Calculated properties

| Crystal | Symmetry | Case | Method | Density of states within about 0.4 eV of the Fermi energy [states/eV per atom] |
|---|---|---|---|---|
| LaCu2Sb2 | Cmme | P substituting for Sb (5-fold site), 1 in 12 | DFT-r2SCAN | 0.273 |